Calculated properties

According to r²SCAN, AuSn3Sr2 (Cm) has a plasma energy of 2.87 eV, a root-mean-square Fermi velocity of 4.20 ×10⁵ m/s, an electrical resistivity times electron MFP of 26.8 ×10⁻¹⁶ Ω m², a smallest intraband plasma frequency of 2.25 eV, a maximum plasma frequency of 3.28 eV and a ρλ product along the best axis of 21.5 ×10⁻¹⁶ Ω m².
According to r²SCAN, AuCu3-type Pd3Y has a DOS at E_F of 0.31 per eV per atom.